Simulation summary

| Compound | Space group | Case | Method | Remark | Result |
|---|---|---|---|---|---|
| the gas-phase dissociative ionization e⁻ + CF3CH2OH → CF2CH2OH⁺ + F + 2 e⁻ | - | parent molecule: 2,2,2-trifluoroethanol | r2SCAN-D4//ωB97X-D3(BJ) | - | minimum energy thermochemically required for the reaction at 0 K 13.16 eV |
| CF2ClCF2⁺ formation from gas-phase CF2ClCF2Cl (e⁻ + CF2ClCF2Cl → CF2ClCF2⁺ + Cl + 2e⁻) | - | parent molecule: 1,2-dichlorotetrafluoroethane | r2SCAN-D4//ωB97X-D3(BJ) | - | minimum energy thermochemically required for the reaction at 0 K 12.38 eV |
| am-InGaZnO4 | - | mean spectrum of 8 random O atoms, defect-free, quenched sample 2, 1 eV broadening, energy scale calibrated to ZnO's measured peak | LAK with a full core hole on r2SCAN geometries | such values missed their lab check; a learned potential made the glass | E_onset (O K-edge, σ = 0.25 Mb) 531.78 eV; O K-edge XAS centroid (528–548 eV) 538.32 eV; O K-edge NEXAFS peak position (1st of 2) 533.6 eV; E_peak (O K-edge XAS, 2nd of 2 peaks) 537.5 eV |
| gaseous WO2(OH)2 | - | name: dihydroxodioxotungsten | r2SCAN-D4//ωB97X-D3(BJ) | not checked against measurements | IP_vert 10.94 eV; adiabatic ionization energy 10.50 eV; adiabatic electron affinity Eea 0.91 eV; vertical detachment energy of the anion 2.29 eV |
| amorphous In-Ga-Zn oxide (In:Ga:Zn = 1:2:1) | - | In atom (bonded to 5 O; 3.56 Å from the defect) at interstitial H (charge -1; as H on metal; nearest metals Zn at 1.6 Å, Ga at 1.8 Å, In at 3.1 Å, Ga at 3.2 Å and Ga at 3.2 Å) | r²SCAN | not checked against measurements; a learned potential made the glass; usually not the lowest form at this charge; without the cell's charged background, about 0.2 eV higher per unit of positive charge; with the core hole its sign may differ | initial-state In 1s core-level binding energy shift relative to the In average in the defect-free film 0.23 eV; defect-induced initial-state shift in the In 1s binding energy of the same atom 0.18 eV |
| wurtzite CdS | P63mc | Mo on Cd's site | r2SCAN+rVV10 with HSE06 band edges | less sure for a partly filled d or f shell | ε(2+/+) − Ev 1.40 eV; Ec − ε(2+/+) 0.83 eV |
| amorphous SiO2 of ordinary density, built by bond switching | - | one He atom, at one cell's lowest site, centred 3.07 Å from the nearest atom of the undisturbed glass, closest contact He to O 3.08 Å | r2SCAN+rVV10 | not checked against measurements; the glass is a bond-switching model | solution energy (relative to the free gas, negative if bound) -0.04 eV; vibrational zero-point contribution to the solution energy E_sol 0.01 eV |
| bare AlN(10-10) | - | N atom (bonded to H and 2 C, and to Al of the surface; donating an H bond to N) of intact adsorbed HNMe2, coverage 1.08 per nm² | r2SCAN+rVV10 | - | nitrogen–hydrogen bond length 1.05 Å; nitrogen–carbon bond length 1.47 Å; N(adsorbate)-Al(surface) bond distance 1.99 Å; H···N hydrogen-bond length (as donor) 1.91 Å; z coordinate relative to the highest non-hydrogen atom of the slab without adsorbate 1.8 Å |
| indium arsenide | No. 216 | (110) antiphase boundary, after sliding sideways from the ideal structure, under 3% tensile strain along the plane's normal, counting the work against that constant stress | r²SCAN | - | expansion normal to the fault plane 0.054 Å |
| amorphous phase of In-Ga-Zn-O with 3:1:2 cation stoichiometry | - | In atom (bonded to 5 O; 2.81 Å from the defect) at interstitial H (charge -1; as a hydroxyl; nearest metals Zn at 2.3 Å, Ga at 2.4 Å, Zn at 2.7 Å, In at 2.8 Å and Ga at 2.8 Å) | r²SCAN | such values missed their lab check, which had only other elements; a learned potential made the glass; it may ionize in a larger cell; metals trap two of the electrons, and in HSE06 such forms are almost never as stable as charge +1; includes a lasting rearrangement of the glass | C_Q(¹¹⁵In) -165 MHz; η (EFG) 0.64 |
| the gas-phase reaction AlCl(OH)2 → Al(OH)2 + Cl | - | - | PBE0-D3(BJ) | - | Al-Cl bond distance to the departing ligand in the reactant complex 2.081 Å; total Wiberg-Mayer bond order to the leaving ligand 0.94; relaxed force constant (1/compliance constant) of the scissile bond 270 N/m; q_Bader(leaving ligand) in the reactant -0.82 e; electronic dissociation energy to unrelaxed fragments 491 kJ mol⁻¹ |
| vacant O site in amorphous In–Ga oxide (In:Ga = 1:1) | - | Fermi level at the conduction band minimum, against ½O2 | HSE06 (relaxed in HSE06) | a learned potential made the glass; not checked against measurements | σ over samples of min E_f + Em (long-range), charge +2 0.24 eV |
| Pt ad-cluster of 4 atoms on Ru(0001) | - | lowest form found, unreacted with the surface | RPBE | the same calculation in r2SCAN+rVV10 missed its lab check; a larger cell may hold a lower, longer shape | island binding energy per atom with respect to well-separated adatoms (> 0 if bound) 0.17 eV; energy required to detach a single atom from the cluster onto the bare surface as an isolated adatom 0.08 eV; energy per metal atom referenced to the bulk phase of the metal 0.02 eV; average binding energy per atom of the supported cluster, free-atom reference (positive = bound) 4.81 eV; splitting energy into 2-atom + 2-atom adsorbed clusters 0.39 eV |
| the reaction 0.7234 W(s) + O2(g) → 0.04255 W17O47(s) | - | - | RPBE//rev-vdW-DF2 | not checked against measurements | reaction energy without zero-point or thermal corrections -5.42 eV; Gibbs free energy of reaction at 200 °C and 1 bar partial pressure of each gas -4.51 eV; Gibbs free energy of reaction at 300 °C and 1 bar partial pressure of each gas -4.33 eV; Gibbs free energy of reaction at 400 °C and 1 bar partial pressure of each gas -4.15 eV |
| YAG (YAG) | No. 230 | germanium replacing aluminum, on the 24d site with 4 O neighbours at a mean 1.77 Å | DD-RSH-CAM | the host's gap may be too wide; this method missed its lab check | ε(+/-) − Ev 6.76 eV; Ec − ε(+/-) 1.33 eV |
| single Pt atom on freestanding pristine monolayer 1H-MoSe2 | - | - | HSE06+rVV10 on r2SCAN+rVV10 geometries | the same calculation in r2SCAN+rVV10 missed its lab check; the top is a crossing of two electronic states | transition-state energy for penetration relative to the free atom -0.79 eV |